Calculated properties

Within DD-PBE0 on HSE06 geometries, a nearest-neighbor Sb_Si–V_Si pair in silicon (charge 0, spin 1/2, about Cs symmetry, nucleus: Si with 4 Si at 2.35 to 2.36 Å, 3.83 Å from the atom with the most spin, mean of 2 alike) (remark: the ground state is unsure; the isotropic part lacks core polarization) is found to have an isotropic hyperfine interaction with the ²⁹Si nucleus of -24.2 MHz and a silicon-29 dipolar hyperfine coupling constant (A∥ − A_iso)/2 of -4.56 MHz.